compound & space group & functional & theoretical density [g/cm3] & E_coh per atom [eV per atom] \\
\hline
rhombohedral Cs₂Sn₂S₅ & R3 & r2SCAN+rVV10 & 3.43 & 3.55 \\